First-principles data

DFT (PBE) run on copper gallium scandium selenide Cu₂GaScSe₄ (space group I4̄) finished: hole eff. mass (directional harmonic avg.) = 0.764 m₀
DFT (PBE) run on indium gallium aluminum arsenide InGa₂AlAs₄ (space group Cm), under uniaxial strain of -0.75% in the [001] direction finished: hole eff. mass (directional harmonic avg.) = 0.110 m₀
rVV10 run on GeBi2Sb2Te7 (space group P3m1) (remark: doubtful: the gap is so narrow that the bands may be inverted) finished: hole eff. mass (directional harmonic avg.) = 0.049 m₀
LAK run on Ge₂SbGaS₅ (space group P3m1) (remark: doubtful: the gap is so narrow that the bands may be inverted) finished: hole eff. mass (directional harmonic avg.) = 0.296 m₀
rev-vdW-DF2 run on MoO₂Br₂ (molybdenum dibromide dioxide) (space group Cc), [001], [010] shear strain component = +1.5% finished: hole eff. mass (directional harmonic avg.) = 1.384 m₀, strain energy = 0.369 meV atom⁻¹, τ = 0.348 GPa
DFT (PBEsol) run on scandium gallium nitride Sc₂GaN₃ (space group P3̄m1), +2.4% (0001) biaxial strain, out-of-plane dimension fixed finished: hole eff. mass (directional harmonic avg.) = 0.634 m₀, strain energy = 19.92 meV atom⁻¹, direction-averaged in-plane stress σip (positive for tension) = 11.95 GPa
GFN1-xTB (tight binding) run on ordered Zr₀.₂₅Ti₀.₇₅O₂ (space group C222), under uniaxial strain of -1.5% in the [001] direction (remark: doubtful) finished: hole eff. mass (directional harmonic avg.) = 3.703 m₀
r2SCAN+rVV10 run on Al3AsSb2 (space group P3m1) finished: hole eff. mass (directional harmonic avg.) = 0.224 m₀
DFT (PBEsol) run on LaAlO₃ (LAO) (space group Imma), under uniaxial strain of +2% in the [001] direction (remark: doubtful) finished: hole eff. mass (directional harmonic avg.) = 0.996 m₀
DFT (PBE) run on NbSe₂Br₂ (space group C2/m) finished: hole eff. mass (directional harmonic avg.) = 1.673 m₀
DFT (PBE) run on AlInO3 (space group R3c), at 5 GPa finished: hole eff. mass (directional harmonic avg.) = 2.734 m₀
PBE+U run on copper indium scandium oxide Cu₂InScO₄ (space group P3̄1m) finished: hole eff. mass (directional harmonic avg.) = 1.938 m₀
DFT-LDA run on Li₂Mg₂NP (space group R3m) finished: hole eff. mass (directional harmonic avg.) = 0.364 m₀
DFT (PBEsol) run on ordered Zr₀.₅Ti₀.₅O₂ (space group Cm), under uniaxial strain of -0.8% in the [010] direction (remark: doubtful) finished: hole eff. mass (directional harmonic avg.) = 4.677 m₀
WC run on ScAlO₃ (scandium aluminate) (space group R3c) finished: hole eff. mass (directional harmonic avg.) = 1.091 m₀
vdW-DF-cx run on ordered AlAs₀.₅Sb₀.₅ (space group P4̄m2) finished: hole eff. mass (directional harmonic avg.) = 0.191 m₀, Voigt–Reuss–Hill shear modulus = 32.49 GPa, modulus of elasticity (Hill average) = 82.38 GPa, C11 = 110.2 GPa, C12 = 23.71 GPa
PBE+D3 run on ordered AlP₀.₅As₀.₅ (space group P3m1), (112̄0) in-plane biaxial strain of -1.5% finished: hole eff. mass (directional harmonic avg.) = 0.361 m₀, strain energy = 4.919 meV atom⁻¹, direction-averaged in-plane stress σip (positive for tension) = -2.412 GPa
PBE+D3+SOC run on matlockite-type SrFBr (space group P4/nmm) (remark: doubtful) finished: hole eff. mass (directional harmonic avg.) = 1.103 m₀
r2SCAN meta-GGA run on ScGe₂SbTe₅ (space group P3m1) finished: hole eff. mass (directional harmonic avg.) = 0.083 m₀
DFT (PBEsol) run on SnO₂ (tin dioxide) (space group I4₁/amd), lattice parameters set to TiO₂ values (remark: doubtful) finished: hole eff. mass (directional harmonic avg.) = 2.661 m₀
r2SCAN meta-GGA run on ScTaO₄ (scandium tantalate) (space group P4̄m2), lattice parameters set to YTaO₄ values finished: hole eff. mass (directional harmonic avg.) = 1.536 m₀
r2SCAN meta-GGA run on magnesium cadmium zinc oxide MgCdZn₂O₄ (space group Pmm2), (100) in-plane biaxial strain of -3% finished: hole eff. mass (directional harmonic avg.) = 0.773 m₀
DFT (PBE) run on ordered Ge₁.₅Si₁.₅N₄ (space group Pm), under uniaxial strain of -1% in the [001] direction finished: hole eff. mass (directional harmonic avg.) = 1.281 m₀, strain energy = 0.926 meV atom⁻¹, uniaxial tensile stress (negative in compression) = -2.425 GPa
GLLB-SC run on Ag₂PbO₂ (silver plumbite) (space group C2/c), (001) in-plane biaxial strain of -3% (remark: doubtful) finished: hole eff. mass (directional harmonic avg.) = 1.017 m₀
DFT (PBEsol) run on ordered Ga₀.₂₅Al₀.₇₅N (space group P4̄3m), (001) in-plane biaxial strain of -1.6% finished: hole eff. mass (directional harmonic avg.) = 0.919 m₀, strain energy = 4.886 meV atom⁻¹, direction-averaged in-plane stress σip (positive for tension) = -4.618 GPa
DFT (PBE) run on ordered W₀.₂₅Mo₀.₇₅O₃, isolated sheet, in-plane εxx = εyy = -2% finished: hole eff. mass (directional harmonic avg.) = 1.221 m₀, strain energy = 7.225 meV atom⁻¹, avg. in-plane σ2D (tension > 0) = -3.542 N/m
WC run on GaAlBSb₃ (space group C222₁) finished: hole eff. mass (directional harmonic avg.) = 0.108 m₀
rVV10 run on ordered GeS₀.₅Se₀.₅ (space group P2₁/c) finished: hole eff. mass (directional harmonic avg.) = 0.480 m₀, Voigt–Reuss–Hill shear modulus = 16.21 GPa, modulus of elasticity (Hill average) = 40.97 GPa, Γ-point frequency of the computational cell's topmost phonon branch = 278.4 cm⁻¹, relative energy E_rel (reference: Pm ordering) = -1.312 meV atom⁻¹, ν_VRH = 0.264
DFT (PBE) run on Pb2ZrSnO6 (space group P4mm), on the lattice of Pb2ZrTiO6 finished: hole eff. mass (directional harmonic avg.) = 0.597 m₀
DFT (PBE) run on strontium lead titanium oxide SrPbTi₂O₆ (space group P4/mmm), under uniaxial strain of -1% in the [001] direction (remark: doubtful) finished: hole eff. mass (directional harmonic avg.) = 1.680 m₀
r2SCAN meta-GGA run on potassium copper niobium selenide KCu₂NbSe₄ (space group Ama2), (001) in-plane biaxial strain of -0.8% (remark: doubtful) finished: hole eff. mass (directional harmonic avg.) = 0.928 m₀
DFT (PBE) run on scandium indium gallium oxide ScIn₂GaO₆ (space group R3), (0001) in-plane biaxial strain of +1% finished: hole eff. mass (directional harmonic avg.) = 1.796 m₀, strain energy = 2.293 meV atom⁻¹, direction-averaged in-plane stress σip (positive for tension) = 3.218 GPa